Simulation summary

When the band of the umbrella of CH3 bonded to C (mixed with the wag of CH2 bonded to C and N; 4 modes per cell) at the reacting site after the step Hf(NEtMe)4 → Hf(NEtMe)3* + NEtMe* on clean germanium (100) surface with p(2×2) dimer buckling (cell covering 1.3 square nanometres) is calculated with r2SCAN+rVV10 (remark: the product may have lower forms), the harmonic wavenumber of the lowest mode in the band is 1360 1/cm and the harmonic frequency ω of the band's highest-frequency mode is 1400 1/cm.
We ran r2SCAN+rVV10 on the band of the symmetric C-H stretch of CH3 bonded to Si (3 modes per cell) at the reacting site after the step SiMe3(NMe2) → SiMe3* + NMe2* on W(110)-(2×1)-O surface, 0.5 ML O in threefold hollows (cell covering 1.1 square nanometres) (remark: such values missed their lab check in r2SCAN+rVV10; the product may have lower forms) and found that its harmonic wavenumber of the lowest mode in the band is 2998 1/cm and its harmonic frequency ω of the band's highest-frequency mode is 3018 1/cm.
We ran r2SCAN+rVV10 on the band of the Si-N stretch of NH2 bonded to Si (4 modes per cell) at the reacting site before the step N-H* + MoO2Cl2 → N-MoO2Cl* + HCl on Si(100)-(2×1), with one NH2 and one H on each dimer, and every NH2 on the same side of the row (1.2 nm² cell) and found that its harmonic wavenumber of the lowest mode in the band is 794 1/cm and its harmonic frequency ω of the band's highest-frequency mode is 818 1/cm.
We ran r2SCAN+rVV10 on the band of the wag of NH2 bonded to Ga (4 modes per cell) at the reacting site before the step N-H* + HfCl4 → N-HfCl3* + HCl on GaN(10-10) surface with each top-layer Ga capped by one NH2 and each top-layer N by one H (cell covering 1.0 square nanometres) and found that its harmonic wavenumber of the lowest mode in the band is 691 1/cm and its harmonic frequency ω of the band's highest-frequency mode is 706 1/cm.
We ran r2SCAN+rVV10 on the band of the umbrella of CH3 bonded to C (3 modes per cell) at the reacting site after the step O-HfCl3* + tBuOH → O-HfCl2(OtBu)* + HCl (earlier: HfCl4 binds at O-H and loses Cl as HCl) on hydroxylated α-cristobalite SiO2(101) (single silanols, 4.9 OH/nm²) (cell covering 1.6 square nanometres) (remark: such values missed their lab check in r2SCAN+rVV10; the product may have lower forms) and found that its harmonic wavenumber of the lowest mode in the band is 1380 1/cm and its harmonic frequency ω of the band's highest-frequency mode is 1410 1/cm.
When the band of the bend of CH bonded to two C and Co (mixed with the C-C stretch of CH bonded to two C and Co; the 3rd highest in wavenumber of 6 such; 2 modes per cell) at the reacting site after the step CoCp(CO)2 → Co(C5H5)(CO)* + CO* on clean (110) surface of molybdenum (cell covering 1.1 square nanometres) is calculated with r2SCAN+rVV10 (remark: such values missed their lab check in r2SCAN+rVV10; the product may have lower forms), the harmonic wavenumber of the lowest mode in the band is 1055 1/cm and the harmonic frequency ω of the band's highest-frequency mode is 1072 1/cm.
When the band of the rock of SH2 bonded to Zn (the lower in wavenumber of 2 such; 2 modes per cell) at the reacting site after the step S-H* + MoO2Cl2 → S-MoO2Cl* + HCl on zinc-blende ZnS(110), with one H2S for each top Zn, a third of them split into SH and H (1.2 nm² cell) is calculated with r2SCAN+rVV10 (remark: the product may have lower forms), the harmonic wavenumber of the lowest mode in the band is 584 1/cm and the harmonic frequency ω of the band's highest-frequency mode is 599 1/cm.
When the band of the bend of OH bonded to two Hf (the lower in wavenumber of 2 such; 2 modes per cell) at the reacting site after the step O-H* + MoF6 → O-MoF5* + HF on (-111) facet of monoclinic HfO2 hydroxylated to 2.3 terminal and 2.3 bridging OH sites per nm² (cell covering 1.3 square nanometres) is calculated with r2SCAN+rVV10 (remark: such values missed their lab check in r2SCAN+rVV10; other bonds also changed, which the equation doesn't show; the product may have lower forms), the harmonic wavenumber of the lowest mode in the band is 836 1/cm, the harmonic frequency ω of the band's highest-frequency mode is 860 1/cm, the harmonic vibrational wavenumber for light polarised along the surface normal is 854 1/cm and the ω_harm (E ∥ surface) is 847 1/cm.